rhombohedral NaCu2Si (space group R-3m, no. 166)
functional: r2SCAN meta-GGA
ρ(300 K): 10.9 uOhm cm

cubic Hf(CN2)2 (space group Pn-3m, no. 224)
functional: r²SCAN+rVV10
low-frequency dielectric constant: 4.9

orthorhombic ScOsP (space group Pnma, no. 62)
functional: r2SCAN meta-GGA
photon-energy span of the hyperbolic band: 0.00 eV
chroma √(a*² + b*²): 2
L* value: 74
a* value: 0.00
b* value: 2
lowest plasma energy ħω_p over all polarisations: 1.74 eV

Y2In (space group P63/mmc), wavelength: 633, thickness: 10
functional: r²SCAN, for the best-conducting or the mean polarisation
lowest plasmon energy (best-conducting or mean polarization): 12.77 eV

chalcopyrite ZnSiAs2
functional: r²SCAN+D4
mean atomic volume: 21.2 Å3/atom

rhombohedral Pb4HgTe5 (space group R-3m, no. 166)
functional: r²SCAN+rVV10
magnetic moment: 0.00 Bohr magnetons per atom

NaCu2S2 (space group Pnnm)
functional: rev-vdW-DF2
calculated band gap: 0.00 eV

orthorhombic AlOBr (space group Pca2_1, no. 29)
functional: HSE06 hybrid DFT
calculated band gap: 4.38 eV

monoclinic NbC2O4 (space group Cm, no. 8)
functional: r²SCAN+rVV10
volumetric mass density: 2.94 g/cm3
formation energy ΔEcp relative to the most competing phases: 283 meV/atom
cohesive energy per atom: 6.43 eV atom⁻¹

orthorhombic TiSnO4 (space group Cmm2, no. 35)
functional: r²SCAN, from the elastic constants
vL (polycrystal): 7.62 km s⁻¹
polycrystalline shear wave velocity vs: 4.24 km s⁻¹
θD from the elastic constants Cij: 613 K

tetragonal Ti2AlSb3 (space group P-4m2, no. 115)
functional: isotropic Eliashberg theory in PBEsol
isotropic Eliashberg Tc: 0.0 K

cubic CuTe (space group F-43m, no. 216)
functional: DFT (PBE)
formation energy: -0.02 eV atom⁻¹
observed: CuTe (Pmmn): formation enthalpy = -6 kcal/mol (298 K)

triclinic CuSb5S8 (space group P-1, no. 2)
functional: r²SCAN+rVV10
mean atomic volume: 23.7 Å3/atom

Ba2Pt (space group R-3m)
functional: r²SCAN+rVV10
magnetic moment: 0.00 Bohr magnetons per atom

tetragonal Cs2NaNbS4 (space group I-42m, no. 121)
functional: r²SCAN+rVV10
lowest zone-centre optical mode frequency: 35 cm^-1
maximum zone-center phonon frequency with LO-TO splitting: 451 cm^-1
mean polar phonon frequency: 56 cm^-1

rhombohedral CaIn5N2 (space group R-3m, no. 166)
functional: r²SCAN+rVV10
mean atomic volume: 19.9 Å3/atom